Computed values

clean MgO(100), F atom (bonded to Mo, and to Mg of the surface; one of 4 alike) of intact adsorbed MoF6, θ = 0.71 nm⁻² / r2SCAN ΔSCF on r2SCAN+rVV10 geometries (remark: not checked against measurements; a bond of the surface opens) / initial-state component of the F 1s binding energy shift with respect to F bound to Mo in gaseous MoF6: -2.10 eV
clean GaN(10-10), F atom (bonded to W; F-W 1.95 Å; one of 2 alike) of intact adsorbed WF6, θ = 1.01 nm⁻² / r2SCAN ΔSCF on r2SCAN+rVV10 geometries (remark: not checked against measurements; partly dissociated, with a bond stretched by over 18%) / initial-state component of the F 1s binding energy shift with respect to F bound to W in gaseous WF6: -1.86 eV
monoclinic HfO2(-111) fluorinated to 18.3 F atoms/nm², F atom (bonded to Xe) of intact adsorbed XeF2, θ = 0.76 nm⁻² / r2SCAN ΔSCF on r2SCAN+rVV10 geometries (remark: not checked against measurements; the surface is metastable, as it has a lower form; a bond of the surface opens) / initial-state component of the F 1s binding energy shift with respect to F bound to Xe in gaseous XeF2: 2.37 eV